DFT results

At the r2SCAN meta-GGA level, a Ga atom (bonded to 4 O at 1.82 to 1.86 Å) in a-InGaZnO4 at a low density of 5.24 g/cm³ (melt-quench model no. 2, without defects) (remark: such values missed their lab check; a learned potential made the glass) shows a quadrupole coupling C_Q of ⁷¹Ga of 8.6 MHz and a field-gradient asymmetry η of 0.68.